PET-OMat-S (machine-learned potential) gives BaNi3 [R-3m, rhombohedral] (under uniaxial strain of +2% in the [0001] direction) a lowest ω_opt(Γ) (< 0 if imaginary) of 48.43 cm⁻¹.